BiAs₂SbSe₂Te₄ (Pm) was studied in B1WC (remark: doubtful: it includes the strain energy of another functional's geometry), where its energy relative to the composition-weighted average of Bi₃SbSe₂Te₄ and As₃SbSe₂Te₄ in their R3m forms equals 16.44 meV per atom.